Calculations on Co₆InTi₅ (space group #65) with DFT (r2SCAN) yield a magnetic moment per atom of 0.4 μB per atom.

Calculations on CrLaSe₃ (space group #62) with r²SCAN+rVV10 yield a magnetic moment per atom of 0.0 μB per atom.

Calculations on AsBeGeP (space group #9) with r²SCAN+rVV10 yield a magnetic moment per atom of 0.0 μB per atom.

Calculations on Ag₂O₄SiZn (space group #7) with r²SCANh yield a magnetic moment per atom of 0.0 μB per atom.

With r²SCAN+U, we obtain for BaCo₂(AsO₄)₂ (BCAO) (space group #148) (remark: the magnetic order is undecided) a magnetic moment per atom of 0.5 μB per atom.

With r²SCAN+rVV10, we obtain for NaTlS3 (space group Cmc21) a magnetic moment per atom of 0.0 μB per atom.

Calculations on NaNb₃O₆ (space group #71) with r²SCAN+rVV10 yield a magnetic moment per atom of 0.0 μB per atom.

With DFT (r2SCAN), we obtain for BiCrO₆Te (space group #163) a magnetic moment per atom of 0.0 μB per atom.

With DFT (r2SCAN), we obtain for Zr2ZnC (space group P63/mmc) a magnetic moment per atom of 0.0 μB per atom.

Calculations on Ag2HgSiSe4 (space group I-4) with DFT (r2SCAN) yield a magnetic moment per atom of 0.0 μB per atom.

Calculations on AsBiTe₃ (space group #11) with r²SCAN+rVV10 yield a magnetic moment per atom of 0.0 μB per atom.

With hybrid DFT (HSE06), we obtain for AgInS₄Zn₂ (space group #121) a magnetic moment per atom of 0.0 μB per atom.